Calculations on rhombohedral Pt4Ag(0001) in R-3m, No. 166 (film thickness 11.6 Å) with PBEsol yield a surface energy γ of 1.93 J m⁻².
With HSE12s, we obtain for the (100) surface of Pt8In in I4/mmm (8.4 Å film) a vacuum work function of 5.26 eV.
Calculations on rhombohedral Ba4Zn2In(10-11) in R-3m, No. 166 (film thickness 9.8 Å) with HSE06 yield a DOS within ~0.2 eV of E_F of 0.661 states/eV per atom.
Calculations on tetragonal Y3Pt12Ga in P4/mmm, No. 123 with MS0 yield a DOS within ~0.4 eV of E_F of 0.596 states/eV per atom.
With BEEF-vdW, we obtain for the (11-20) surface of ScCuIn in P63/mmc (6.7 Å film) (remark: doubtful: it includes the strain energy of another functional's geometry) a surface energy γ of 1.25 J m⁻².
With PBEsol, we obtain for tetragonal Nb3Si2(100) in P4/mbm, No. 127 (film thickness 16.8 Å) a DOS within ~0.2 eV of E_F of 0.660 states/eV per atom.
Calculations on the Co(Fe) defect in calcite-type FeBO3 (1/8 substitution) with r²SCAN+rVV10 yield a cell spin magnetic moment of 1 μB and a largest atomic spin magnetic moment of 3.927 μB.
With HSE06, we obtain for orthorhombic Hf3Zr6N(010) in Cmc21, No. 36 (film thickness 8.4 Å) a DOS within ~0.2 eV of E_F of 0.667 states/eV per atom.
With AM05, we obtain for the neutral Sc(Ir) defect in hexagonal Sc3Ir2In3 in P-62m, No. 189 (relative to the pure elements, supercell of 24 atoms) (remark: doubtful: it includes the strain energy of another functional's geometry) a formation energy E_f of 1.62 eV.
With r2SCAN, we obtain for a (001) film of TiIn (about 10 Å thick ({10-10} on the underlying hexagonal axes), with Cd for the outermost In) a DOS within ~0.2 eV of E_F of 0.550 states/eV per atom, a spin polarization near the Fermi level of 3.25 % and a largest atomic spin magnetic moment of 1.473 μB.
With r2SCAN, we obtain for a neutral Ge vacancy (next to 1 Ni and 6 Pt) in RuPt4NiGe4 in Amm2 (30-atom cell) a DOS within ~0.4 eV of E_F of 0.419 states/eV per atom.
With PET-OMat-S (machine-learned potential), we obtain for vanadium on the cadmium site in zinc-blende CdS (1/16 substitution) a substitution energy of 0.59 eV.
With WC, we obtain for monoclinic Ag2Cr2SiS6(010) in C2/m, No. 12 (film thickness 15.4 Å) (remark: not the ground state) a conduction band minimum below the vacuum level of 4.57 eV.
With optB88-vdW, we obtain for the Ag(Ir) defect in tetragonal Ca3Ir4Si4 in I-42m, No. 121 (1/12 substitution) (remark: doubtful: it includes the strain energy of another functional's geometry) a substitution energy of 1.78 eV.
Calculations on tetragonal SrRuPF(100) in P4/nmm, No. 129 (film thickness 4.0 Å) with vdW-DF3-opt1 (remark: doubtful: it includes the strain energy of another functional's geometry) yield a surface energy γ of 1.35 J m⁻².
Calculations on the Tl(In) defect in tetragonal ZnInAlTe4 in I-4, No. 82 (1/8 substitution) with HSE06 yield a computed max. energy gap near E_F of 1.496 eV and a computed HOMO-LUMO gap of 1.496 eV.
Calculations on Si substituting for Cr in L12 CrPt3 in Pm-3m (1 in 8) with PBEsol yield a DOS within ~0.4 eV of E_F of 1.044 states/eV per atom, a spin polarization near the Fermi level of 57.84 %, a cell spin magnetic moment of 19.14 μB and a largest atomic spin magnetic moment of 2.764 μB.
Calculations on C substituting for N in Zr2VPdN in P4/mmm (1 in 6) with PET-OMat-S (machine-learned potential) yield a substitution energy of 2.06 eV.
Calculations on the Al(Mg) defect in hexagonal Ca5Mg in P-6m2, No. 187 (1/4 substitution) with HSE06 yield a DOS within ~0.4 eV of E_F of 0.858 states/eV per atom.
With r²SCAN+SOC, we obtain for the Ca(Au) defect in bcc Au (1/32 substitution) a DOS within ~0.4 eV of E_F of 0.281 states/eV per atom.
With optPBE-vdW, we obtain for the neutral V(In) defect (site 1 of 5) in orthorhombic In5GaAs4Sb2 in Pmm2, No. 25 (24 atoms/cell) (remark: doubtful) a cell spin magnetic moment of 0.457 μB and a largest atomic spin magnetic moment of 0.037 μB.
Calculations on the neutral V(B) defect (site 1 of 3) in orthorhombic Ti2B3 in Cmcm, No. 63 (50 atoms/cell) with r2SCAN yield a DOS within ~0.4 eV of E_F of 0.342 states/eV per atom.
Calculations on hexagonal LaCoNi in P-6m2, No. 187 with PBEsol (remark: doubtful: the average over energy may be far from the value at the Fermi level itself, and can even change the other way) yield a DOS within ~0.4 eV of E_F of 1.323 states/eV per atom.
Calculations on the Br(S) defect (site 1 of 2) in trigonal SnPtS2Te2 in P3m1, No. 156 (1/8 substitution) with r²SCAN+rVV10 yield a DOS within ~0.4 eV of E_F of 0.336 states/eV per atom.